Cu2HgTiS2Se2 (Fmm2) by SevenNet-0 (machine-learned potential) (remark: without LO-TO splitting) → top zone-centre optical mode 378 cm⁻¹
Na2SrCdSb2 (P-4m2) by DFT-PBEsol (remark: without LO-TO splitting) → top zone-centre optical mode 171 cm⁻¹
Fe2Pt3Ni2 (R3m) by MACE-MPA-0 (machine-learned potential) (remark: without LO-TO splitting) → top zone-centre optical mode 256 cm⁻¹
SrMgPd4Sn2 (R-3m) by SevenNet-l3i5 (machine-learned potential) (remark: without LO-TO splitting) → top zone-centre optical mode 312 cm⁻¹
TiCo7 (Fm-3m) by DFT-PBEsol (remark: without LO-TO splitting) → top zone-centre optical mode 298 cm⁻¹
WSn4C5 (P3m1) by PET-MAD-S 1.6 (machine-learned potential) (remark: without LO-TO splitting) → top zone-centre optical mode 714 cm⁻¹
K2PbCl4 (C2/m) by PET-OMat-S (machine-learned potential) (remark: without LO-TO splitting) → top zone-centre optical mode 210 cm⁻¹
BaCoBi2 (Cmcm) by PET-OMat-S (machine-learned potential) (remark: without LO-TO splitting) → top zone-centre optical mode 197 cm⁻¹
Al5N2As3 (R3m) by PET-OMat-S (machine-learned potential) (remark: without LO-TO splitting) → top zone-centre optical mode 681 cm⁻¹
Cu4Zn3 (I4/mmm) by MACE-MPA-0 (machine-learned potential) (remark: without LO-TO splitting) → top zone-centre optical mode 199 cm⁻¹
KSrSiO3F (P-6m2) by SevenNet-0 (machine-learned potential) (remark: without LO-TO splitting) → top zone-centre optical mode 1080 cm⁻¹
CoMn2NbO6 (P1) by CHGNet 0.3.0 (machine-learned potential) (remark: without LO-TO splitting) → top zone-centre optical mode 618 cm⁻¹
Au3NbSe3Te (R3m) by DFT-PBEsol (remark: without LO-TO splitting) → top zone-centre optical mode 271 cm⁻¹
LiCdBr3 (C2/m) by PET-MAD-S 1.6+D3(BJ) (machine-learned potential) (remark: without LO-TO splitting) → top zone-centre optical mode 300 cm⁻¹
CsCrO2 (Fd-3m) by DFT-PBEsol (remark: without LO-TO splitting) → top zone-centre optical mode 651 cm⁻¹
Ta6W (R-3) by EAM (force field) (remark: without LO-TO splitting) → top zone-centre optical mode 168 cm⁻¹
UAsTe (P4/nmm), +3% biaxial strain parallel to (001) by DFT (r2SCAN) (remark: doubtful; without LO-TO splitting) → top zone-centre optical mode 172 cm⁻¹
Sc4CSb2 (I4/mmm) by hybrid DFT (HSE06) (remark: without LO-TO splitting) → top zone-centre optical mode 554 cm⁻¹
Li2GeO3 (Cc) by SevenNet-l3i5 (machine-learned potential) (remark: without LO-TO splitting) → top zone-centre optical mode 749 cm⁻¹
ScMo2B6 (P6/mmm) by hybrid DFT (HSE06) (remark: without LO-TO splitting) → top zone-centre optical mode 870 cm⁻¹
La2Ni2SnSiAs2 (P4mm) by PET-OMat-S (machine-learned potential) (remark: without LO-TO splitting) → top zone-centre optical mode 363 cm⁻¹
Co5Ru4 (I4/mmm) by PET-OMat-S (machine-learned potential) (remark: without LO-TO splitting) → top zone-centre optical mode 245 cm⁻¹
Pu2O2S (P-3m1) by optPBE-vdW (remark: without LO-TO splitting) → top zone-centre optical mode 387 cm⁻¹
Sn2PbSi5 (Cmm2) by GFN1-xTB (tight binding) (remark: without LO-TO splitting) → top zone-centre optical mode 437 cm⁻¹
Sn4SSe2Te (I-4m2) by PET-MAD-S 1.6 (machine-learned potential) (remark: without LO-TO splitting) → top zone-centre optical mode 141 cm⁻¹
Fe5Pt4Mn (P4/mmm) by PET-OMat-S (machine-learned potential) (remark: without LO-TO splitting) → top zone-centre optical mode 251 cm⁻¹
Ru13Ir3 (P4/mmm) by DFT-PBEsol (remark: without LO-TO splitting) → top zone-centre optical mode 196 cm⁻¹
GeHgS2 (P3m1) by PET-OMat-S (machine-learned potential) (remark: without LO-TO splitting) → top zone-centre optical mode 394 cm⁻¹
Mn2Fe2PtNi3 (I4mm) by PET-OMat-S (machine-learned potential) (remark: without LO-TO splitting) → top zone-centre optical mode 290 cm⁻¹
InSb3S2Te4 (Pm) by SevenNet-0+D3(BJ) (machine-learned potential) (remark: without LO-TO splitting) → top zone-centre optical mode 224 cm⁻¹
Sc2SbSe (Pmmn) by PET-OMAD-S (machine-learned potential) (remark: without LO-TO splitting) → top zone-centre optical mode 280 cm⁻¹
ZnScAlSeTe3 (P1) by MACE-MPA-0 (machine-learned potential) (remark: without LO-TO splitting) → top zone-centre optical mode 298 cm⁻¹